Computed values

With MS2, we obtain for rock salt boron nitride an energy relative to wurtzite of 1857 meV/atom.